compound, symmetry, theory, remark, result, experimental value
epsilon carbide (Fe3C), -, OFR2, -, max. atomic moment 1.99 Bohr magnetons; magnetic polarization J 1.81 T; absolute DOS spin polarization at EF 24 %; FM stabilisation energy against the most favourable competing order 84 meV per magnetic atom, "Fe3C (cementite, Pnma): saturation magnetisation 1.24 T"
FeCo2Al4, I4/mmm, r²SCAN, -, max. atomic moment 1.49 Bohr magnetons; magnetic polarization J 0.03 T; absolute DOS spin polarization at EF 48 %, -
AgIrO3, Pn-3, r²SCAN, -, max. atomic moment 0.40 Bohr magnetons; magnetic polarization J 0.04 T; absolute DOS spin polarization at EF 22 %; FM stabilisation energy against the most favourable competing order -14 meV per magnetic atom, -
F32Ge6MoPbTi4, Pm, r²SCAN+U+rVV10, the magnetic order is undecided, max. atomic moment 2.23 Bohr magnetons; magnetic polarization J 0.07 T; FM stabilisation energy against the most favourable competing order 0.0 meV per magnetic atom, -
chromium molybdate (Cr2Mo3O12), R-3, r²SCAN+U, -, max. atomic moment 2.37 Bohr magnetons; magnetic polarization J 0.00 T; FM stabilisation energy against the most favourable competing order -8 meV per magnetic atom, -
titanium arsenide (TiAs), P63/mmc, r²SCAN, the magnetic order is undecided, max. atomic moment 0.20 Bohr magnetons; magnetic polarization J 0.00 T; absolute DOS spin polarization at EF 0.00 %; FM stabilisation energy against the most favourable competing order 0.0 meV per magnetic atom, -
GdS3Sc, Pnma, r²SCAN, the magnetic order is undecided, max. atomic moment 6.97 Bohr magnetons; magnetic polarization J 0.00 T; FM stabilisation energy against the most favourable competing order 0.0 meV per magnetic atom, -
Fe3GeMn2Si2, Cmcm, r²SCAN, -, max. atomic moment 3.34 Bohr magnetons; magnetic polarization J 1.44 T; absolute DOS spin polarization at EF 19 %; FM stabilisation energy against the most favourable competing order 18 meV per magnetic atom, -